At the RPBE//r2SCAN+rVV10 level, the reaction O(surface) + F2(g) → 2 F(surface) + 1/2 O2(g) on pristine rutile SnO<sub>2</sub>(110) after substitution of 2 F for each of 4.7 O/nm² (periodic surface cell, 1.29 nm² in area) (remark: not checked against measurements; sensitive to the slab's thickness) shows a ΔE<sub>r</sub> averaged over coverage from 0 to this value of -4.21 eV.
At the r2SCAN+rVV10 level, the reaction HF(g) → HF(surface, split or whole) on 4H-SiC(11-20) dosed from the pristine state to 14.9 adsorbed HF per nm² (periodic surface cell, 1.07 nm² in area) (remark: this method missed its lab check on metals; a rebuilt layer, which a real surface needn't reach) shows a ΔE<sub>r</sub> averaged over coverage from 0 to this value of -2.80 eV and an incremental reaction energy, averaged from 11.2 per nm² up to this coverage of -1.67 eV.
According to RPBE//r2SCAN+rVV10, the reaction O(g) → O(surface) on O-covered ZrN(100) at a coverage of 7.2 O atoms/nm², starting from the clean surface (periodic surface cell, 0.84 nm² in area) (remark: not checked against measurements; a rebuilt layer, which a real surface needn't reach; the slab may be too thin) has a ΔE<sub>r</sub> averaged over coverage from 0 to this value of -6.61 eV.
According to r2SCAN+rVV10, the reaction HF(g) → HF(surface, split or whole) on GaN(0001), with three F for every four top Ga atoms, after adsorbing 1.0 HF per nm² (1.05 nm² cell) (remark: not checked against measurements; the polar slab has an unscreened field) has a ΔE<sub>r</sub> averaged over coverage from 0 to this value of -1.32 eV.
At the rev-vdW-DF2//r2SCAN+rVV10 level, the reaction Cl(g) → Cl(surface) on rhodium (100) surface, bare before adsorption, with 10.5 × 10¹⁴ Cl atoms/cm² adsorbed (periodic surface cell, 1.15 nm² in area) (remark: r2SCAN+rVV10 missed its lab check; r2SCAN+rVV10's magnetism here may be an artefact) shows a ΔE<sub>r</sub> averaged over coverage from 0 to this value of -3.17 eV.
At the rev-vdW-DF2//r2SCAN+rVV10 level, the reaction 1/2 F2(g) → F(surface) on F-covered HfN(100) at a coverage of 19.6 F atoms/nm², starting from the clean surface (periodic surface cell, 0.81 nm² in area) (remark: not checked against measurements; a rebuilt layer, which a real surface needn't reach; the slab may be too thin) shows a ΔE<sub>r</sub> averaged over coverage from 0 to this value of -4.49 eV and an incremental reaction energy, averaged from 14.7 per nm² up to this coverage of -4.03 eV.
According to HSE06//r2SCAN+rVV10, the reaction N(surface) + 3 HBr(g) → 3 Br(surface) + NH3(g) on initially clean β-Si<sub>3</sub>N<sub>4</sub>(10-10) with 1.5 N/nm² replaced by Br (3 Br per N) (periodic surface cell, 1.32 nm² in area) (remark: not checked against measurements; a rebuilt layer, which a real surface needn't reach) has a ΔE<sub>r</sub> averaged over coverage from 0 to this value of -5.17 eV and an incremental reaction energy, averaged from 0.8 per nm² up to this coverage of -3.35 eV.
According to RPBE//r2SCAN+rVV10, the reaction HF(g) → HF(surface, split or whole) on a-SiO<sub>2</sub> with free OH groups (restructured, HF uptake of 2.8 molecules nm⁻²) (periodic surface cell, 1.45 nm² in area) (remark: not checked against measurements; a rebuilt layer, which a real surface needn't reach; its edge-sharing tetrahedra may be unusually reactive; one patch of a glass that a learned potential made) has an incremental reaction energy, averaged from 1.4 per nm² up to this coverage of -0.82 eV.